formula & case & theory & shortest N-W bond length between adsorbate and surface [Å] \\
\hline
dimethylamine, (CH3)2NH, on the bare W (110) face & molecularly adsorbed at 0.88 per nm² & rev-vdW-DF2 & 2.32 \\